According to PBEsol, VMgO2 (space group C2/m) has an arithmetic mean of the Voigt and Reuss shear moduli of 109.5 GPa, a VRH Young's modulus of 268.8 GPa, a Voigt-Reuss-Hill Poisson ratio ν_VRH of 0.227, an aggregate compressional wave velocity VP of 8.046 km/s, a S-wave velocity of the polycrystalline material of 4.779 km/s and a Debye temperature derived from elastic moduli of 749.6 K. According to MACE-MPA-0 (machine-learned potential), AlNi3Mn4 (space group Immm) (remark: doubtful: it relaxed to a cell whose proportions differ from the given one's by over 8%) has an arithmetic mean of the Voigt and Reuss shear moduli of 62.18 GPa, a VRH Young's modulus of 155.1 GPa, a Voigt-Reuss-Hill Poisson ratio ν_VRH of 0.247, an aggregate compressional wave velocity VP of 4.944 km/s, a S-wave velocity of the polycrystalline material of 2.865 km/s and a Debye temperature derived from elastic moduli of 418.4 K.